| formula | symmetry | case | functional | mean nearest-neighbour (NN) spacing [angstrom] | slab thickness between the outermost nuclei [angstrom] | shortest interatomic distance [angstrom] |
|---|---|---|---|---|---|---|
| MgZnO2(11-20) surface | R3m | 9.8 Å film | GGA-PBE | 1.945 | 8.204 | 1.866 |
| MnP-type palladium monosilicide(1 0 0) surface | Pnma | 5.6 Å film | GGA-PBE | 2.423 | 4.508 | 2.420 |
| RuNiSi2(1 0 0) surface | P21 | 9.1 Å film | GGA-PBEsol | 2.333 | 8.066 | 2.294 |
| GaAl2NP2(1 0 0) surface | I-4m2 | 7.3 Å film | GGA-PBE | 2.111 | 6.127 | 1.876 |